First-principles data

At the DFT-r2SCAN level, the (001) surface of zabuyelite (Li2CO3) in C2/c (11.2 Å film) (remark: doubtful: it includes the strain energy of another functional's geometry) shows an E_surf of 0.3 J/m2.